First-principles data

[r2SCAN+rVV10] a-As2Se3, reaction As-As + HF → As-F + H-As of one molecule with one As-As bond, at one 2.55 Å bond picked for a low transition state, with the attacked As bonded to 2 Se and 1 As, and the leaving As to 2 Se and 1 As at angles of 101° and 103° to the bond, with the molecule beside it, before it reacts (remark: a learned potential made the glass): distance from the attacked As to the leaving As = 2.56 Å, distance from the attacked As to the molecule's F = 3.41 Å, distance from the molecule's F to the transferred H = 0.96 Å, distance from the leaving As to the transferred H = 3.82 Å